Calculated properties

According to LAK on r2SCAN geometries, an O atom (bonded to 2 In and 1 Ga; 3.17 Å from the defect) at an O vacancy holding one H (charge +1; as H on metal; the missing O was bonded to 2 In and 1 Ga; nearest metals Ga at 1.9 Å, In at 2.3 Å, In at 2.6 Å, Zn at 2.8 Å and In at 3.1 Å) in amorphous InGaZnO4 (cooled at 270 K/ps) (remark: such values missed their lab check; a learned potential made the glass) has a quadrupole coupling C_Q of ¹⁷O of 4.12 MHz.